thermal ALD of Cu on Cu(111) from [Cu(iPr-amd)]2, then Al(CH3)3, doses: 10 Pa for 2 s then 100 Pa for 10 s, with 5 s purges, iPr-amd: N,N'-diisopropylacetamidinate; a mean-field microkinetic model on rev-vdW-DF2 (worse than guessing on published processes) (remark: this model missed its lab check; the precursor already loosens a ligand as it lands; the model has no sink for the precursor's carbon, so any that stays limits growth; unlimited, CVD-like growth from an endless supply of gas); net growth per cycle (GPC) of Cu at 100 °C 5.3 atoms/nm²; net growth per cycle (GPC) of Cu at 200 °C 250 atoms/nm²